{"compound": "gaseous Sr(C5Me5)2(thf)2", "system": "from the crystal with space group C2/c, 4 formula units per primitive cell", "method": "rev-vdW-DF2", "harmonic wavenumber of the lowest-frequency vibrational mode [cm⁻¹]": 15}